[B2GP-PLYP-D3(BJ)//ωB97X-D3(BJ)] gas-phase dissociative electron attachment e⁻ + AsH2(OSiMe3) → AsH(OSiMe3) + H⁻ (remark: not checked against measurements): thermochemical threshold energy at 0 K = 2.32 eV
[B2GP-PLYP-D3(BJ)//ωB97X-D3(BJ)] dissociative electron capture by gaseous GaHF2 to give GaHF + F⁻ (remark: not checked against measurements): thermochemical threshold energy at 0 K = 2.11 eV
[PBE0-D3(BJ)//ωB97X-D3(BJ)] gas-phase dissociative ionization e⁻ + SiH2(NHMe2) → SiH(NHMe2)⁺ + H + 2 e⁻ (remark: not checked against measurements): thermochemical threshold energy at 0 K = 9.35 eV
[CCSD(T)//ωB97X-D3(BJ)] dissociative electron attachment to gas-phase ScBr yielding Br⁻ and Sc (remark: not checked against measurements; a ground state's spin is unsure): thermochemical threshold energy at 0 K = 0.43 eV